Computed values

According to HSE06+BSE, Rb$_{3}$MoO$_{3}$F$_{3}$ [R3] has a binding energy of the lowest direct exciton of 3.690 eV and an energy of the lowest bright exciton of 3.576 eV.